Calculated properties

Formula  Space group  System  Method  Theoretical electronic band gap from the dielectric-dependent range-separated hybrid DD-RSH-CAM [eV]  expt.
In2TeO6  P42/mnm, tetragonal  -  DD-RSH-CAM  4.18  -
B3 BeTe  -  -  DD-RSH-CAM  2.91  band gap 2.8 eV (zinc blende, 300 K, indirect, optical reflection)
PbMgGe2Cl14  P-31c, trigonal  against: Si  DD-RSH-CAM  5.01  -
Li4TiS4  I222  against: water  DD-RSH-CAM  3.14  -
FrSbO3  R-3, rhombohedral  -  DD-RSH-CAM  6.43  -
Hg4Se3S5O28  P1, triclinic  -  DD-RSH-CAM  6.34  -
Be7Te5Se2  C2, monoclinic  -  DD-RSH-CAM  3.05  -
TlSbO3  P-31c, trigonal  -  DD-RSH-CAM  4.04  -